First-principles data

| Compound | Symmetry | Case | Theory | Remark | Result |
|---|---|---|---|---|---|
| CCHCHCHC(ads) → CCHCHCC(ads) + H(ads) on NiAl(110) with mixed Al/Ni termination | - | - | r2SCAN+rVV10//rev-vdW-DF2 | not checked against measurements | reaction energy relative to isolated adsorbed species, without coadsorbate interactions 0.68 eV |
| polar orthorhombic (Pca21) ZrO2 with Ca on 3.12% of the cation sites and compensating vacancies on 1.56% of the O sites | - | (001) film at -2% biaxial strain, one quasi-random Zr31CaO63 cell, uniform polarization reversal with oxygen crossing the cation planes, through Pbcm | DFT (r2SCAN) | not checked against measurements | ΔEsw (switching barrier) 128.9 meV per formula unit; end-point energy difference of the switching path (final minus initial) at fixed dopant arrangement -0.1 meV per formula unit; Ps = ΔP/2 along the c axis 64.6 μC/cm2 |
| aqueous cleavage of the Si-Si bond of SiH2(OH)-SiH2BH3⁻ (a cluster model of boron-doped silicon) by HF | - | 3 additional explicit water molecules, 1 M etchant, associative mechanism | LC-ωPBE-D3(BJ)/SMD//B3LYP-D4 | this method missed its lab check | Gibbs free energy of activation ΔG‡ at 25 °C for the greatest climb from the reactants or any previously reached minimum 146.2 kJ mol⁻¹; base-10 logarithm of the per-bond Eyring rate in s⁻¹ at 25 °C and an etchant concentration of 1 mol L⁻¹ -12.8 |
| gaseous Ta(NtBu)(NMe2) | - | name: (tert-butylimido)(dimethylamido)tantalum | r2SCAN-D4//ωB97X-D3(BJ) | - | electronic energy difference (triplet minus singlet) 0.31 eV |
| Ir | Fm-3m | free-standing 0.41 nm thick (110) film, 3 atomic layers | RPBE on rescaled r2SCAN geometries | - | density of states at the Fermi level 1.81 states/(eV atom) |
| an extra Ta atom in amorphous Ta75Si25 | - | relaxed from the largest voids, mean over sites | DFT (r2SCAN) | a learned potential made the glass | net atomic charge of Ta from Bader analysis, saddle point of the easiest hop 0.09 e; V_Bader(Ta) at the lowest-barrier saddle point 17.6 Å3; local moment on the Ta atom at the top of the lowest migration barrier 0.0 μB; dNN(Ta) at the saddle point of the lowest-barrier hop 2.57 Å |
| diamond cubic Si | Fd-3m | interstitial Hf, charge 0, spin 1, about C3v symmetry, nucleus: Si with 4 Si at 2.31 to 2.36 Å, 4.83 Å from the atom with the most spin, mean of 3 alike | hybrid DFT (HSE06) | the ground state is unsure; sensitive to the k-mesh; the isotropic part lacks core polarization | ²⁹Si principal hyperfine coupling constant (smallest in magnitude) -13.8 MHz; middle principal silicon-29 HFC value by magnitude -13.9 MHz; ²⁹Si A-tensor eigenvalue of greatest magnitude -15.1 MHz |
| BCl3 adsorbed on bare Mo(110) | - | coverage 0.89 per nm², intact | vdW-DF2 | at best metastable, as a reacted form is lower in r2SCAN+rVV10 | shortest bond length between an B atom of the adsorbate and an Mo atom of the surface 2.41 Å |
| monoclinic hafnium(IV) oxide | #14 | sulfur replacing oxygen, charge 0, on the O site with 3 Hf at 2.04 to 2.14 Å, atom: O with 3 Hf at 2.03 to 2.25 Å, 2.8 Å from the defect | PBEsol ΔSCF on r2SCAN geometries | such values missed their lab check | ΔEB(O 1s) relative to the same site in the perfect lattice -0.27 eV; O 1s binding energy minus its site-averaged value in the defect-free lattice -0.51 eV |
| h-BN | P63/mmc | O on N's site, at the measured lattice, charge 0, spin 1/2, about Cs symmetry, nucleus: N with 3 B at 1.44 Å, 3.16 Å from the atom with the most spin | PBEsol on HSE06 geometries | - | isotropic part of the nitrogen-14 hyperfine tensor 10.4 MHz; dipolar hyperfine coupling T of ¹⁴N (A∥ = A_iso + 2T) 1.26 MHz; ¹⁴N NQCC 0.09 MHz; net unpaired spin inside the atomic Voronoi polyhedron 0.038 electrons |
| Au2Nb3 | #139 | DFT-r2SCAN optimised crystal structure | HSE06 + Boltzmann transport with a constant mean free path | the same calculation in r2SCAN missed its lab check | 295 K ordinary Hall coeff. (low field, B along a, − for electrons, + for holes) 0.651 ×10⁻¹⁰ m³/C; low-field ordinary Hall coefficient RH at 295 K for B ∥ c 2.01 ×10⁻¹⁰ m³/C; ordinary Hall effect (OHE) coefficient averaged over orientations at 295 K (weak field, negative for electrons) 1.10 ×10⁻¹⁰ m³/C |
| HfO2:Ti (12.5 cat%) in the monoclinic P21/c phase | - | Hf28Ti4O64 SQS supercell, one configuration, matched to the polar phase's (111) plane at +2% biaxial strain, own lowest-energy orientation | r2SCAN+rVV10 | - | V per cation 32.55 Å3; in-plane film stress, averaged over the two in-plane directions (tensile > 0) -2.5 GPa |